Computed values

PBEsol gives rhombohedral InGaAsP (R3m) a bulk modulus K of 65 GPa.
PET-OMat-S (machine-learned potential) gives rhombohedral BaSnS2 (R-3m) a bulk modulus K of 45 GPa.